Simulation summary

LiLa2NbO6 [P2_1/c], (010) surface plane, slab thickness = 5.8 Å by DFT (r2SCAN) -> ionization energy 5.40 eV